Simulation summary

Crystal & Space group & System & Method & Remark & r²SCAN co-adsorption energy of adjacent H$_2$ fragments [eV] \\
\hline
lanthanum sesquioxide & P4$_2$/nmc & (101) slab & r²SCAN & on (101), next to La and O & 0.08 \\
Ga$_4$Co$_3$Mg$_9$O$_9$ & P4/mmm & (001) slab & r²SCAN & on the Ga side of (001), next to Ga & -0.78 \\
Pb$_2$Cu$_5$Hf$_8$ & I4/mmm & (001) slab & r²SCAN & on the Hf side of (001), next to Hf & -1.54 \\
NaHf2Ta4Bi2 & I4/mmm & (001) surface & r²SCAN & on (001), next to Hf and Ta & 0.06 \\
Li4MgO3 & Ibca & (321) surface & r²SCAN & on (321), next to Mg and O & -0.08 \\
HgS8 & C2 & (100) surface & r²SCAN & on (100), next to S & -1.97 \\
Rh7CuGe8 & Pm & (011) surface & r²SCAN & on the first side of (011), next to Cu and Rh & -0.26 \\
RbW2O6 & Pmma & (100) surface & r²SCAN & on (100), next to Rb and W & -0.20 \\
Mg$_2$Na$_3$SbO$_6$ & C2/m & (131) slab & r²SCAN & on (131), nearest to Na and O & 0.26 \\
Ca4TeO7 & P21 & (001) surface & r²SCAN & on (001), next to Ca and O & -0.70 \\
HgAg$_2$SiSeS$_3$ & Cm & (010) slab & r²SCAN & on (010), next to Ag, Hg and S & 0.05 \\
GaNbGe & Fdd2 & (110) slab & r²SCAN & on (110), next to Ge and Nb & -0.60 \\